ordered Ga1.5Al0.5O3 (I41/amd) | HSE06 | magnetic moment 0.00 μB per atom
SnCa3Se4 (P2/c) | r2SCAN | magnetic moment 0.00 μB per atom
BeSrSi2S6 (I4/mcm) | r2SCAN+rVV10 | magnetic moment 0.00 μB per atom
MnAg2Na4Cl8 (P4/nmm) | r2SCAN+rVV10 | magnetic moment 0.00 μB per atom
vacancy-ordered double perovskite cesium hexaiodohafnate | HSE06+D3 | magnetic moment 0.00 μB per atom
Ta14AuC7S14 (R-3) | r2SCAN | magnetic moment 0.00 μB per atom
WNb2O8 (P21/m) | r2SCAN+rVV10 | magnetic moment 0.00 μB per atom
Sc2GdRb3O6 (I-42d) | r2SCAN (remark: the magnetic order is undecided) | magnetic moment 0.58 μB per atom
GaCd6Mg24CuS32 (P-43m) | r2SCANh | magnetic moment 0.00 μB per atom
CdTa2C (P-3m1) | r2SCAN | magnetic moment 0.00 μB per atom
K2Au3Si4O8 (P-1) | r2SCAN | magnetic moment 0.00 μB per atom
Nb8K7O24 (Pm-3m) | r2SCAN | magnetic moment 0.00 μB per atom
Mo8PdBa23O48 (P4/m) | r2SCANh | magnetic moment 0.00 μB per atom
Co14Fe6CsAs6 (P-3m1) | r2SCAN | magnetic moment 1.48 μB per atom
Cd5Pd2 (Ibam) | r2SCAN | magnetic moment 0.00 μB per atom
InAuO2 (P63/mmc) | r2SCAN | magnetic moment 0.00 μB per atom
ordered Sn0.5Ge1.5S3 (P21) | r2SCAN | magnetic moment 0.00 μB per atom
DyKSe2 (R-3m) | r2SCAN+rVV10 (remark: 4f moments left out) | magnetic moment 0.00 μB per atom
Ag2Mg4Ba3 (I4/mcm) | r2SCAN+rVV10 (remark: the magnetic order is undecided) | magnetic moment 0.07 μB per atom
BeMg15S16 (I-43m) | r2SCANh | magnetic moment 0.00 μB per atom
Ag6Ba5C32 (P2/m) | r2SCAN+rVV10 | magnetic moment 0.00 μB per atom
Ba2LaCu3O7 (LaBCO) (Pmmm) | r2SCAN | magnetic moment 0.00 μB per atom
Mo13Li9O24 (C2/m) | r2SCAN+U | magnetic moment 0.07 μB per atom
Li2KSbTe4 (I-42m) | r2SCAN+rVV10 | magnetic moment 0.00 μB per atom
TlAsS3 (Immm) | r2SCAN+rVV10 | magnetic moment 0.00 μB per atom
LiCsB2C14 (Pmmm) | LDA | magnetic moment 0.00 μB per atom
HfHgO3 (R-3c) | r2SCANh | magnetic moment 0.00 μB per atom
Ni5Ce (P6/mmm) | r2SCAN | magnetic moment 0.19 μB per atom
γ-brass Zn8Cu5 | r2SCAN | magnetic moment 0.00 μB per atom
RbGaTe2 (I-42d) | r2SCAN+rVV10 | magnetic moment 0.00 μB per atom
LaHf3N4 (P63/mmc) | r2SCAN | magnetic moment 0.00 μB per atom
HgIr2S5 (C2/m) | r2SCAN | magnetic moment 0.00 μB per atom